Simulation summary

Crystal, Case, Functional, Remark, Electron affinity [eV]
Bi2BrICl4, sheet, RPBE, doubtful, 4.3